Calculated properties

According to PBEsol ΔSCF on r2SCAN+rVV10 geometries, a surface Cu atom (bonded to 9 Cu, and to F of the adsorbate; level with the adsorbate-free surface's top heavy atom; one of 4 alike) beside reacted F2 (split into 2 × F (on Cu)) on clean Cu(111) (adsorbed at an areal density of 1.14/nm²) (remark: its lab check passed, but had no case like this; other products may be lower) has a Cu 2p3/2 core-level binding energy (CLBE, Fermi-level reference, aligned to one measured peak) of 932.35 eV and a Cu 2p3/2 core-level shift with respect to the substrate line of -0.46 eV.